[HSE12] trigonal Pt2Ag (P-3m1, #164): mean atomic volume = 15.7 Å³ per atom
[r2SCAN+SOC] tetragonal NbCuZn2 (P4/mmm, #123): mean atomic volume = 14.2 Å³ per atom
[vdW-DF-cx] Sr2TlInCl6 (R3): mean atomic volume = 32.9 Å³ per atom
[PBEsol] trigonal Sc2InAl3N6 (P-3m1, #164), +1.6% (0001) biaxial strain: mean atomic volume = 10.2 Å³ per atom